Simulation summary

Within r2SCAN, Sr5Nb16O32 (C2, #5) is found to have a crystallographic density Dx of 5.30 g/cm³, an energy above the convex hull of competing phases of 124 meV/atom, an atomisation energy per atom of 6.58 eV per atom and a total density of states (TDOS) at EF of 0.22 per eV per atom.
Ca5V4O15 (P321, #150) was studied in r2SCAN, where its crystallographic density Dx equals 4.06 g/cm³, its energy above the convex hull of competing phases equals 107 meV/atom and its atomisation energy per atom equals 5.93 eV per atom.
Co3CuGa4 (Im-3m, #229) was studied in r2SCAN+D3, where its crystallographic density Dx equals 9.12 g/cm³ and its total density of states (TDOS) at EF equals 0.32 per eV per atom.
Cs4BaCaH8 (Cmmm, #65) was studied in r2SCAN, where its crystallographic density Dx equals 3.24 g/cm³, its energy above the convex hull of competing phases equals 31 meV/atom and its atomisation energy per atom equals 2.23 eV per atom.
Within HSEsol, Ag8In8SbTe7S7I (P1, #1) is found to have a crystallographic density Dx of 5.68 g/cm³ and an energy above the convex hull of competing phases of 52 meV/atom.
Ti9Ru15Ge8 (P4_2/nnm, #134) was studied in r2SCAN, where its crystallographic density Dx equals 9.45 g/cm³, its atomisation energy per atom equals 5.96 eV per atom and its total density of states (TDOS) at EF equals 0.138 per eV per atom.
Within r2SCAN, AcCu3O4 (Pm-3n, #223) is found to have a crystallographic density Dx of 7.98 g/cm³, an energy above the convex hull of competing phases of 115 meV/atom, an atomisation energy per atom of 4.83 eV per atom and a total density of states (TDOS) at EF of 0.35 per eV per atom.
Within r2SCAN, TiRu4Ga5 (P4/nmm) is found to have a crystallographic density Dx of 9.54 g/cm³, an energy above the convex hull of competing phases of 45 meV/atom, an atomisation energy per atom of 4.90 eV per atom and a total density of states (TDOS) at EF of 0.40 per eV per atom.
Within r2SCAN, Sr8Ca7PdO16 (P-1) is found to have a crystallographic density Dx of 4.50 g/cm³, an energy above the convex hull of competing phases of 99 meV/atom and an atomisation energy per atom of 5.31 eV per atom.
Within r2SCAN, K2PdSi5S12 (P4/mbm) is found to have a crystallographic density Dx of 2.13 g/cm³, an energy above the convex hull of competing phases of -2 meV/atom and an atomisation energy per atom of 4.14 eV per atom.
Within r2SCAN+rVV10, rock-salt YAs (Fm-3m) is found to have a crystallographic density Dx of 5.56 g/cm³, an atomisation energy per atom of 5.53 eV per atom and a total density of states (TDOS) at EF of 0.08 per eV per atom. In the lab, YAs (Fm-3m) shows a density of 5.59 g/cm³ (cubic) and a cohesive energy of 1043 kJ/mol (heats of formation).
Within r2SCAN, Pd6AuAl (I41/amd) is found to have a crystallographic density Dx of 11.91 g/cm³, an energy above the convex hull of competing phases of 25 meV/atom, an atomisation energy per atom of 4.30 eV per atom and a total density of states (TDOS) at EF of 0.60 per eV per atom.
Pt3CuAg5 (Cmcm, #63) was studied in r2SCAN+rVV10, where its crystallographic density Dx equals 14.01 g/cm³, its atomisation energy per atom equals 4.26 eV per atom and its total density of states (TDOS) at EF equals 0.29 per eV per atom.
Within r2SCAN, Mg3HfTi5O3N6 (C2/m, #12) is found to have a crystallographic density Dx of 5.88 g/cm³, an energy above the convex hull of competing phases of 35 meV/atom, an atomisation energy per atom of 6.26 eV per atom and a total density of states (TDOS) at EF of 0.23 per eV per atom.
Within r2SCAN, TmMg2 (I4/mmm, #139) is found to have a crystallographic density Dx of 4.80 g/cm³ and a total density of states (TDOS) at EF of 0.661 per eV per atom.
ScMnCu4 (F-43m, #216) was studied in LDA, where its crystallographic density Dx equals 7.64 g/cm³ and its total density of states (TDOS) at EF equals 0.85 per eV per atom.
Ca8Hf3GeO16 (P21/m) was studied in r2SCAN, where its crystallographic density Dx equals 5.38 g/cm³, its energy above the convex hull of competing phases equals 30 meV/atom and its atomisation energy per atom equals 6.36 eV per atom.
Within LDA, Pt4Ga3Ge4 (P63mc) is found to have a crystallographic density Dx of 11.34 g/cm³, an energy above the convex hull of competing phases of 28 meV/atom and a total density of states (TDOS) at EF of 0.31 per eV per atom.
α-V2O5 was studied in r2SCAN, where its crystallographic density Dx equals 3.39 g/cm³, its energy above the convex hull of competing phases equals 12 meV/atom and its atomisation energy per atom equals 5.83 eV per atom. In experiments on V2O5 (Pmmn), the density is 3.35 g/cm³ (orthorhombic) and the cohesive energy is 3802 kJ/mol (orthorhombic, atomization energy at 0 K).
Within r2SCAN, Mg2HfNi (Cmcm) is found to have a crystallographic density Dx of 6.19 g/cm³, an energy above the convex hull of competing phases of 27 meV/atom, an atomisation energy per atom of 3.83 eV per atom and a total density of states (TDOS) at EF of 0.45 per eV per atom.
HfTa3C3Bi2 (P3m1, #156) was studied in r2SCAN+rVV10, where its crystallographic density Dx equals 13.22 g/cm³, its atomisation energy per atom equals 7.19 eV per atom and its total density of states (TDOS) at EF equals 0.352 per eV per atom.
BaMn2Co4Ge2 (P4/mmm, #123) was studied in r2SCAN, where its crystallographic density Dx equals 6.93 g/cm³, its energy above the convex hull of competing phases equals 162 meV/atom, its atomisation energy per atom equals 4.07 eV per atom and its total density of states (TDOS) at EF equals 0.51 per eV per atom.
Within r2SCAN, Ca3Al (Pm-3m) is found to have a crystallographic density Dx of 1.92 g/cm³, an atomisation energy per atom of 2.51 eV per atom and a total density of states (TDOS) at EF of 0.952 per eV per atom. As measured, Ca3Al (amorphous) has a density of 1.8 g/cm³.
LiEuN (P4_2/mmc, #131) was studied in r2SCAN, where its crystallographic density Dx equals 5.82 g/cm³, its energy above the convex hull of competing phases equals 21 meV/atom, its atomisation energy per atom equals 3.62 eV per atom and its total density of states (TDOS) at EF equals 0.25 per eV per atom.